DFT-r2SCAN gives a Ga atom (bonded to 4 O; 3.04 Å from the defect) at interstitial H (charge -1; as H on metal; nearest metals In at 1.8 Å, Ga at 3.0 Å, Ga at 3.0 Å, In at 3.0 Å and Zn at 3.1 Å) in a-InGaZnO$_4$ (low density, 4.75 g/cc) (remark: such values missed their lab check; a learned potential made the glass; usually not the lowest form at this charge) a ⁷¹Ga C_Q of -22.4 MHz and an EFG asymmetry parameter η of 0.36. transition-state theory on HSE06-D3(BJ)//r2SCAN+rVV10 predicts that HfCl4 adsorbed on a full inhibitor layer of benzenethiol (bound by PhSH + NH2* → C6H5S* + NH3; 3.4 per nm²), less one molecule per cell, on NH$_2$/NH-terminated amorphous Si$_3$N$_4$ (4.3 NH$_2$/nm², 4.3 NH/nm²) (1.16 nm² supercell) (remark: not checked against measurements; one patch of a glass that a learned potential made; the slab has a lower form; with estimated vibrations) has an Arrhenius activation energy E$_a$,des for desorption of the intact molecule, T = 250 °C of 1.53 eV, a log10(k$_{des}$/s⁻¹) for molecular desorption at 150 °C of 0.3, a log10(k$_{des}$/s⁻¹) for molecular desorption at 250 °C of 3.8 and a log10(k$_{des}$/s⁻¹) for molecular desorption at 350 °C of 6.2. DFT-r2SCAN gives an O atom (bonded to 4 Zn; 3.38 Å from the defect) at an O vacancy (charge 0; the missing O was bonded to 4 Zn; nearest metals Zn at 1.6 Å, Zn at 1.7 Å, Zn at 1.7 Å, Zn at 1.9 Å and Zn at 3.7 Å) in a-Ga-Zn-O (cation ratio Ga:Zn = 1:5) (remark: such values missed their lab check; a learned potential made the glass; the sign means little, as η is near 1) an oxygen-17 quadrupolar coupling C_Q of -1.90 MHz and an EFG asymmetry parameter η of 0.90. a collision-limit estimate on PBE0-D3(BJ) predicts that the gas-phase reaction [Ba(OMe)2]2 → 2 Ba(OMe)2 (remark: not checked against measurements) has an upper-bound log10 k(p→∞) at 200 °C, with k in s⁻¹ of -0.5, an upper-bound log10 k(p→∞) at 300 °C, with k in s⁻¹ of 3.1 and an upper-bound log10 k(p→∞) at 400 °C, with k in s⁻¹ of 5.7. r2SCAN+rVV10 with HSE06 band edges gives Zn on Sn's site in alpha-SnO (P4/nmm) (with the pure elements as reservoirs) (remark: an unsure finite-size correction; not checked against measurements) an energy of defect formation with the Fermi level at the gap centre of 0.41 eV and a defect charge state q (E$_F$ at midgap) of 0.00 e. PBE0-D3(BJ)//ωB97X-D3(BJ) predicts that the dissociation of an isolated AsCl$_2$Br molecule into AsCl$_2$ and Br⁻ upon capture of a free electron (remark: not checked against measurements) has a thermochemical threshold E$_{th}$(0 K) of -0.65 eV. transition-state theory on r2SCAN+rVV10 gives the etch step (*O)Si(OH)3 + H2O(g) + H2O(g) → *OH + H2O(g) + Si(OH)4(g) (H2O breaking the last Si-O back bond, with a second H2O as the proton's relay; once the site has reacted with 2 H2O) on SiO$_2$ (amorphous, OH surface density 4.1/nm²) (initial coordination shell of the reacting Si: 4 O at 1.61, 1.61, 1.63 and 1.65 Å, scissile bond 1.63 Å, supercell area 1.45 nm²) (remark: this method missed its lab check on barriers; a higher saddle may lie on the way; one patch of a glass that a learned potential made; one site of one small amorphous model; the products lie above the transition state; the surface is metastable, as it has a lower form) a log base 10 of the per-second reaction rate constant of the adsorbed species at 25 °C of -14.9, a log base 10 of the per-second reaction rate constant of the adsorbed species at 250 °C of -4.2 and a log base 10 of the per-second reaction rate constant of the adsorbed species at 600 °C of 1.4. optB88-vdW//r2SCAN+rVV10 predicts that HfCl4 adsorbed on a full inhibitor layer of iodoethane (bound by EtI → C2H4* + I* + ½ H2; 2.5 per nm²), less one molecule per cell, on bare Ru(0001) (1.57 nm² cell) (remark: not checked against measurements) has an adsorption energy of the intact molecule, negative when bound of -2.30 eV. ωB97M-V//ωB97X-D3(BJ) gives the gas-phase dissociation WF5(NCO) → WF5 + NCO (remark: not checked against measurements) a D_0 of 3.55 eV. B2GP-PLYP-D3(BJ)//ωB97X-D3(BJ) predicts that the gas-phase dissociative ionization e⁻ + Hacac → acac⁺ (rearranged) + H + 2 e⁻ (parent molecule: acetylacetone (enol), acac: the neutral radical of the acetylacetonato ligand) (remark: this method's mean absolute error is over its lab check's limit) has a thermochemical threshold E$_{th}$(0 K) of 12.37 eV. DFT-r2SCAN predicts that diffusion of the Si self-interstitial along the Σ5 (310)[001] symmetric tilt grain boundary in fluorite NiSi2 (remark: not checked against measurements; the defect's lowest form includes an antisite, and might come apart) has a ΔE$_m$ ([001]) of 1.19 eV. PBEsol on r2SCAN geometries predicts that an extra Na atom in amorphous ZrO2 (Fermi level at mid-gap) (remark: not checked against measurements; a learned potential made the glass) has a lowest-energy charge state of 1 e.